[SevenNet-l3i5 (machine-learned potential)] Cs2FCl (space group R-3m), neutral F vacancy, under -1.2% of biaxial strain in the (0001) plane (on the ordered crystal's own axes), 28-atom cell, from the pure elements: ΔEf = 3.94 eV
[r2SCAN meta-GGA] Fe₄Si₃Ge (space group R3), point defect Si(Fe)⁰ (next to 6 Fe, 1 Ge and 6 Si), 32-atom cell, from the pure elements (remark: doubtful: the cells may be in different spin or electronic states, so their differences needn't come from the stated change): ΔEf = 0.90 eV
[DFT (PBE)] Li₂ReCl₆, point defect V(Li)⁰ in a sheet, 36-atom cell, from the pure elements: ΔEf = 3.32 eV
[SevenNet-0 (machine-learned potential)] Nb₃Mo₅N₈ (space group Pmm2), point defect V(N)⁰ (site 1 of 4), 32-atom cell, from the pure elements: ΔEf = 1.64 eV
[DFT-LDA] hexagonal MoTe₂, point defect V(Mo)⁰, 24-atom cell, Mo-rich: ΔEf = 3.04 eV
[MACE-MPA-0 (machine-learned potential)] Pb₂SnSe₃ (space group P3̄m1), point defect V(Sn)⁰, 24-atom cell, from the pure elements: ΔEf = 1.26 eV
[DFT (PBE)] AuCuSnBi (space group P3m1), neutral Sn-on-Cu antisite, 36-atom cell, from the pure elements: ΔEf = 0.75 eV
[DFT (PBEsol)] TiMo2SiC4 (space group P3m1), neutral Mo vacancy (site 3 of 4), 48-atom cell, from the pure elements: ΔEf = 2.67 eV